DFT results

According to PET-OMat-S (machine-learned potential), rhombohedral intermetallic Fe4CoIn2 in #166 (ε_[0001] = +0.75%, uniaxial) has an energy relative to the unstrained cell of 0.431 meV/atom and a uniaxial stress, positive in tension of 1.286 GPa.
At the rev-vdW-DF2 level, BiAs2Te3 in P-3m1 (+3.6% shear strain between [1-100] and [0001]) shows an energy relative to the unstrained cell of 4.733 meV/atom and a shear stress of 1.452 GPa.
According to DFT (PBEsol), monoclinic ordered LaTa0.5Nb0.5O4 in #5 (biaxially strained by -1.5% in the (100) plane) has an energy relative to the unstrained cell of 4.166 meV/atom and a mean in-plane stress, positive in tension of -3.327 GPa.
At the LAK level, MgHg5SeTe5 in P3m1 (-2.25% uniaxial strain along [1-100]) shows an energy relative to the unstrained cell of 2.012 meV/atom and a uniaxial stress, positive in tension of -0.819 GPa.
At the r²SCAN+D3(BJ)-ATM level, triclinic C6H11NO2 in #2 (uniaxially strained by +1.5% along [010], zero transverse strain) shows an energy relative to the unstrained cell of 0.124 meV/atom.
At the DFT (PBEsol) level, trigonal ordered GaP0.5As0.375Sb0.125 in #156 (ε_[11-20] = +2%, uniaxial) shows an energy relative to the unstrained cell of 2.983 meV/atom and a uniaxial stress, positive in tension of 2.249 GPa.
At the r2SCAN meta-GGA level, cubic CsPbCl3 in #221 (ε_[110] = +2%, uniaxial) shows an energy relative to the unstrained cell of 0.724 meV/atom and a uniaxial stress, positive in tension of 0.374 GPa.
At the MACE-MPA-0+D3(BJ) (machine-learned potential) level, hexagonal CsGdO2 (cesium gadolinium oxide) in #194 (biaxially strained by +4.5% in the (0001) plane) shows an energy relative to the unstrained cell of 43.00 meV/atom and a mean in-plane stress, positive in tension of 7.753 GPa.
According to PET-OMAD-S (machine-learned potential), monoclinic In5GaAs2Sb4 in #6 (ε_[010] = +0.5%, uniaxial) has an energy relative to the unstrained cell of 0.085 meV/atom and a uniaxial stress, positive in tension of 0.187 GPa.
According to MACE-MPA-0 (machine-learned potential), Cr2Rh3 in I4/mmm (+2.25% shear strain between [110] and [001]) has an energy relative to the unstrained cell of 2.852 meV/atom and a shear stress of 3.019 GPa.
At the PET-OMat-S (machine-learned potential) level, trigonal intermetallic Fe2Ni in #164 (biaxially strained by -1% in the (11-20) plane) shows an energy relative to the unstrained cell of 2.307 meV/atom and a mean in-plane stress, positive in tension of -3.328 GPa.
According to r²SCAN-L, rhombohedral BaBi2Al2O7 (barium bismuth aluminum oxide) in #155 (ε_[0001] = -2%, uniaxial) has an energy relative to the unstrained cell of 1.765 meV/atom and a uniaxial stress, positive in tension of -1.360 GPa.
At the DFT-LDA level, hexagonal SiO2 in #180 (uniaxially strained by +1.6% along [0001], zero transverse strain) shows an energy relative to the unstrained cell of 1.873 meV/atom and a uniaxial stress, positive in tension of 3.163 GPa.
According to PET-OMat-S (machine-learned potential), tetragonal Li2MnSnSe4 (lithium manganese tin selenide) in #82 (biaxially strained by +3% in the (110) plane) has an energy relative to the unstrained cell of 7.001 meV/atom and a mean in-plane stress, positive in tension of 1.473 GPa.
According to PET-OMat-S (machine-learned potential), Ga3Al3N5P in Pmm2 (-1.5% uniaxial strain along [010], other dimensions held) has an energy relative to the unstrained cell of 2.358 meV/atom and a uniaxial stress, positive in tension of -4.090 GPa.
According to MACE-MPA-0 (machine-learned potential), rhombohedral MnCr2SiSe6 in #146 (ε_biax = +2% in the (0001) plane, all other strains zero) has an energy relative to the unstrained cell of 7.786 meV/atom and a mean in-plane stress, positive in tension of 2.925 GPa.